Simulation summary

KGaSSe (#12) / rVV10 / mean electron mass 0.19 electron masses
Mg3Sc2O6 (#160) / LDA / mean electron mass 0.78 electron masses
Mg3Zn3S4Te2 (#156) / HSE06 / mean electron mass 0.21 electron masses
NaCuAl2O4 (#166), superlattice, 1/1 stacking / PBEsol / mean electron mass 0.50 electron masses
RbAuH2I4 (#23) / r2SCAN / mean electron mass 0.41 electron masses
Rb2CdSnBr6 (#146) / AM05 / mean electron mass 0.33 electron masses
Sr3Zn3Bi2AsH3 (#146) / PBEsol / mean electron mass 0.07 electron masses
AlAsGeSe (#156) / PBEsol / mean electron mass 0.45 electron masses
LiSiNO (R3m) / TASK / mean electron mass 0.47 electron masses
Cd2MgSeTe2 (#44) / PBEsol / mean electron mass 0.09 electron masses
CaO4Br2 (#68) / rVV10 / mean electron mass 0.65 electron masses
K2MgGeSe4 (#121) / LDA / mean electron mass 0.44 electron masses
AgSrCO3F (#187) / LDA / mean electron mass 0.77 electron masses
Pb2AlNbO6 (P4/mmm) / r2SCAN (remark: doubtful) / mean electron mass 0.44 electron masses
Al2Ga2S5Se (#5) / r2SCAN / mean electron mass 0.46 electron masses
LaTeF (#194) / PBEsol / mean electron mass 0.26 electron masses
Li2GaAlSe4 (#121) / r2SCAN / mean electron mass 0.23 electron masses
YSc2Al3N6 (#164) / rMS-RPBEl / mean electron mass 0.35 electron masses
PbAtI (Cm) / rVV10 / mean electron mass 0.24 electron masses
Sr2PtSe (#166) / mBJ / mean electron mass 0.30 electron masses
B3N2Sb (#155) / rev-vdW-DF2 / mean electron mass 0.90 electron masses
BaHfBi2O8 (C2/m) / r2SCAN / mean electron mass 0.32 electron masses
SrMgPO4F (#15) / LDA / mean electron mass 0.46 electron masses
Sc2SiGeS6 (#146) / optPBE-vdW / mean electron mass 1.35 electron masses
Na3Hg2In3Te8 (P-4) / r2SCAN / mean electron mass 0.14 electron masses
Zr3PbO8 (#121) / AK13 / mean electron mass 1.37 electron masses
BeZn3O4 (#115) / PBEsol / mean electron mass 0.23 electron masses
Sc3YAl2N6 (#164) / TASK / mean electron mass 0.36 electron masses
NaLa2TaS6 (R3) / AM05 (remark: doubtful) / mean electron mass 1.66 electron masses
NaIrS2 (#156) / PBEsol / mean electron mass 0.36 electron masses
Ca2AuO2Br (R-3m) / HSE06 / mean electron mass 0.53 electron masses
MgAlInS4 (P222) / r2SCAN+D3(BJ) / mean electron mass 0.27 electron masses